Calculated properties

formula; symmetry; system; functional; remark; result
AgScSe2; I41/amd; uniaxial [110] strain of -2%; PBE; -; "strain energy 1.532 meV/atom; uniaxial stress σ (positive in tension) -1.069 GPa"
tetragonal HfO2; -; uniaxial [001] strain of -1.5%; PET-OMAD-S (machine-learned potential); -; "strain energy 2.185 meV/atom; uniaxial stress σ (positive in tension) -4.461 GPa"
thortveitite (Sc2Si2O7); C2/m; +2% biaxial strain in the (001) plane; PET-OMAD-S (machine-learned potential); -; "strain energy 6.165 meV/atom; direction-averaged in-plane stress σip (positive for tension) 4.277 GPa"
bütschliite K2CaC2O6; -; -1.5% equibiaxial strain in (0001); PET-OMAD-S (machine-learned potential); -; "strain energy 2.678 meV/atom; direction-averaged in-plane stress σip (positive for tension) -2.166 GPa"
WMoGe2Si2; Cmmm; +1.5% shear strain between [100] and [010]; PET-OMAD-S (machine-learned potential); -; "strain energy 1.417 meV/atom; shear stress 2.185 GPa"
Pt3NiSi4; Pm; -1% equibiaxial strain in (001); PET-MAD-S 1.6 (machine-learned potential); -; "strain energy 2.319 meV/atom; direction-averaged in-plane stress σip (positive for tension) -2.624 GPa"
ReRh; P4/mmm; uniaxial [110] strain of +1%; PET-OMAD-S (machine-learned potential); -; "strain energy 1.491 meV/atom; uniaxial stress σ (positive in tension) 3.456 GPa"
Ba2TiSnO6; P4/mmm; -2.25% (001) biaxial strain, out-of-plane dimension fixed; PBEsol; doubtful; strain energy 19.02 meV/atom
NbMo3; Cmmm; uniaxial [010] strain of -2%; PET-OMat-S (machine-learned potential); -; "strain energy 4.722 meV/atom; uniaxial stress σ (positive in tension) -4.654 GPa"
h-BN; P63/mmc; -1% equibiaxial strain in (0001); rev-vdW-DF2; -; "strain energy 6.386 meV/atom; direction-averaged in-plane stress σip (positive for tension) -11.38 GPa"
B2 NiAl; Pm-3m; +1.6% biaxial strain in the (111) plane, other dimensions held; PET-OMat-S (machine-learned potential); -; "strain energy 7.202 meV/atom; direction-averaged in-plane stress σip (positive for tension) 5.779 GPa"
Ga2SeS; R3m; applied [1-100]–[0001] shear of +2.25%; PET-OMat-S+D3(BJ) (machine-learned potential); -; "strain energy 0.326 meV/atom; shear stress 0.221 GPa"
Pb6SnSe7; I4/mmm; -1% uniaxial strain along [001]; PBE; -; "strain energy 1.116 meV/atom; uniaxial stress σ (positive in tension) -1.222 GPa"
Ga3AlN2P2; Cmm2; +1.2% equibiaxial strain in (001); PBE; -; "strain energy 2.332 meV/atom; direction-averaged in-plane stress σip (positive for tension) 1.967 GPa"
Ga3AlN4; P3m1; uniaxial [0001] strain of -1%; GFN1-xTB (tight binding); -; "strain energy 0.701 meV/atom; uniaxial stress σ (positive in tension) -1.764 GPa"
In3TeSeS; Cm; +2% biaxial strain in the (100) plane, other dimensions held; PET-MAD-S 1.6+D3(BJ) (machine-learned potential); -; "strain energy 4.051 meV/atom; direction-averaged in-plane stress σip (positive for tension) 1.008 GPa"
Y2C2N4O; C2/c; -0.5% equibiaxial strain in (001); MACE-MPA-0 (machine-learned potential); -; "strain energy 0.428 meV/atom; direction-averaged in-plane stress σip (positive for tension) -1.090 GPa"
Hf2SSe3; P3m1; -2% equibiaxial strain in (0001); r2SCAN+rVV10; -; "strain energy 10.34 meV/atom; direction-averaged in-plane stress σip (positive for tension) -3.405 GPa"
AlInGa2O6; P-3m1; -0.75% equibiaxial strain in (10-10); r2SCAN; doubtful: it includes the strain energy of another functional's geometry; strain energy -1.343 meV/atom
Ba2ZrTiO6; P4/mmm; +2% (001) biaxial strain, out-of-plane dimension fixed; PBE; doubtful; strain energy 11.85 meV/atom
Zr3TiPt4Si4; Pm; -1% biaxial strain in the (001) plane; PBEsol; -; "strain energy 3.669 meV/atom; direction-averaged in-plane stress σip (positive for tension) -3.782 GPa"
WS2; P63/mmc; -2% equibiaxial strain in (0001); GFN1-xTB (tight binding); -; "strain energy 10.64 meV/atom; direction-averaged in-plane stress σip (positive for tension) -5.170 GPa"
Mg2Zn3O5; Cm; -1.2% equibiaxial strain in (001); rigid-ion Morse (force field); -; "strain energy 1.236 meV/atom; direction-averaged in-plane stress σip (positive for tension) -1.413 GPa"
VN; P63mc; +1.5% (0001) biaxial strain, out-of-plane dimension fixed; PET-MAD-S 1.6 (machine-learned potential); -; "strain energy 6.328 meV/atom; direction-averaged in-plane stress σip (positive for tension) 6.184 GPa"